DFT results

AuInO2 (R-3m) by r2SCAN meta-GGA -> volume per atom 14.8 A^3/atom
TaRh2 (001) surface (Pnma, orthorhombic), 16.5-Å-thick slab by HISS -> calculated band-gap energy 0.00 eV
SrAu2AgZn2 (P-3m1), (10-10) surface, 15.4 Å film by r2SCAN+SOC (remark: doubtful: it includes the strain energy of another functional's geometry) -> E_surf 1.07 J/m^2
NbTi2C3 (P-3m1, trigonal), neutral titanium vacancy (VTi), 24 atoms per supercell, pure elements as reference by HSE06 hybrid DFT (remark: doubtful: it includes the strain energy of another functional's geometry) -> defect formation energy 8.66 eV
RaPo (110) surface (Fm-3m, cubic), 12.9-Å-thick slab by TASK -> E_vac − E_CBM 0.91 eV
SrB2PtO6 (R-3, rhombohedral) by HSE06 hybrid DFT -> calculated widest DOS gap near the Fermi level E_F 4.119 eV, calculated HOMO-LUMO energy gap ΔE_HL 4.119 eV
ScAg3Zn2 (10-10) surface (P6_3/mmc, hexagonal), 11.6-Å-thick slab by r2SCAN+D3(BJ)-ATM -> work function 4.29 eV
KAg2PSe4 (I-42m), (100) surface, 13.7 Å film by DFT (PBEsol) -> ionization potential 4.52 eV
chalcopyrite BeGeN2 (110) surface, 8.9-Å-thick slab by HSE06 hybrid DFT -> average distance from each atom to its closest neighbor 1.728 angstrom, z_max − z_min of the slab's atomic positions 7.391 angstrom, shortest interatomic contact 1.612 angstrom
Nb2Mn3Ge (P6_3/mmc, hexagonal), bismuth atom occupying a germanium lattice site (BiGe), Bi doping level: 16.7% by EV93 -> N(E) within ~0.4 eV of E_F 0.950 states/eV per atom, electron spin polarization in an energy window around E_F 45.05 %, total magnetization of the cell 19.1 μ_B, largest local magnetic moment (spin contribution) 1.392 μ_B
In3S4 (P-1, triclinic), phosphorus atom occupying a sulfur lattice site (PS) (5-fold site), site fraction 1/20 by HSE06 hybrid DFT (remark: doubtful: the cells may differ in a second way, such as a distortion that only some of them made, so their differences needn't come from the stated change) -> N(E) within ~0.4 eV of E_F 0.078 states/eV per atom
Sr4Ni4Sn2SiGe5 (Cm, monoclinic) by r2SCAN meta-GGA -> mass per unit volume 6.085 g/cm3, average distance from each atom to its closest neighbor 2.604 angstrom, lattice parameter a 8.963 angstrom, length of lattice vector b 8.508 angstrom, lattice parameter c 8.976 angstrom, lattice angle β of the conventional cell 104.6 deg
HfTa4Ir5 (P4/mmm, tetragonal) by HSE06 hybrid DFT -> calculated band-gap energy 0.00 eV
LaCu6Si2 (P4/mmm) by HSE06 hybrid DFT -> N(E) within ~0.4 eV of E_F 0.307 states/eV per atom, isotropic shear modulus μ (Hill approximation) 56.90 GPa, VRH-averaged elastic modulus E 145.9 GPa, elastic constant C11 200.6 GPa, elastic constant C12 46.59 GPa, elastic constant C13 82.80 GPa
W2SeTe3 (Pm, monoclinic), two-dimensional structure, number of layers: 1 by rVV10 -> N(E) within ~0.2 eV of E_F 0.209 states/eV per atom
titanium monoaluminide (010) surface (Pmma, orthorhombic), 5.8-Å-thick slab by DFT (PBEsol) -> E_surf 1.75 J/m^2
La2CoPtGe4 (010) surface (Amm2, orthorhombic), 6.4-Å-thick slab by HSE06 hybrid DFT -> work function 3.90 eV
HfCu2 (I4/mmm) by DFT-LDA -> N(E) within ~0.2 eV of E_F 0.487 states/eV per atom, average v_F 2.817 10⁵ m/s
manganese gallium oxide (110) surface (C2/m, monoclinic), 11.5-Å-thick slab by PBEsol+DMFT (remark: not the ground state) -> long-time d-shell moment in the paramagnet (maximum over sites) 4.837 μ_B, largest equal-time local magnetic moment of any d shell 4.854 μ_B
MnAgIn2Se4 (I-42m, tetragonal), neutral indium vacancy (VIn), 32 atoms per supercell, pure elements as reference by SevenNet-l3i5 (machine-learned potential) -> defect formation energy 0.52 eV
BaLuAuTe3 (Cmcm, orthorhombic) by optPBE-vdW -> average electron effective mass 0.61 m0
Pd4In3Al (R3, rhombohedral), neutral nitrogen at an interstitial site (N_i), periodic cell with 32 atoms by vdW-DF-cx (remark: doubtful) -> N(E) within ~0.4 eV of E_F 0.267 states/eV per atom
SnSi5C2Ge4 (P3m1, trigonal), neutral carbon vacancy (VC) (4-fold site), 36 atoms per supercell, pure elements as reference by HSE06 hybrid DFT (remark: doubtful: it includes the strain energy of another functional's geometry) -> defect formation energy 0.46 eV
La6As3Bi2Sb (C2/m, monoclinic) by DFT (PBEsol) -> mass per unit volume 6.986 g/cm3, average distance from each atom to its closest neighbor 3.152 angstrom, lattice parameter a 14.15 angstrom, length of lattice vector b 6.320 angstrom, lattice parameter c 8.957 angstrom, lattice angle β of the conventional cell 108.5 deg